GW (G₀W₀@HSE06) run on Ruddlesden–Popper K3Cd2F7 finished: theoretical VBM–CBM gap = 7.43 eV
mBEEF run on CaAg2 in P6/mmm, no. 191 finished: theoretical VBM–CBM gap = 0.00 eV
HSE06 hybrid DFT run on Sr2CaRhS6 in P21/c, no. 14 finished: theoretical VBM–CBM gap = 0.00 eV
M06 run on BaLi2HfSe4 in I-42m, no. 121 finished: theoretical VBM–CBM gap = 3.94 eV
HSEsol+SOC run on CaAg6Ga2 in P4/mmm, no. 123 finished: theoretical VBM–CBM gap = 0.00 eV
HSE06 hybrid DFT run on C8H4Cr2S8P2 in Cmce, no. 64 finished: theoretical VBM–CBM gap = 1.98 eV
GW (G₀W₀@r²SCAN) run on ScGaF6 in R-3, no. 148 finished: theoretical VBM–CBM gap = 11.33 eV
HSE12s run on Co3Ni5 in P4/mmm finished: theoretical VBM–CBM gap = 0.00 eV
PBEsol+DMFT run on 2H-NbSe2 finished: theoretical VBM–CBM gap = 0.00 eV; vs experiment: band gap = 0 eV (a metal, no gap)
DD-PBE0 run on ScIn3AlN5 in Imm2, no. 44 finished: theoretical VBM–CBM gap = 1.54 eV
r2SCAN meta-GGA run on EuZnIn in Imm2, no. 44, +1.6% biaxial strain in the (001) plane finished: theoretical VBM–CBM gap = 0.00 eV
BLYP run on LaPt4CuGa2 in C2/m, no. 12, +0.75% biaxial strain in the (001) plane finished: theoretical VBM–CBM gap = 0.00 eV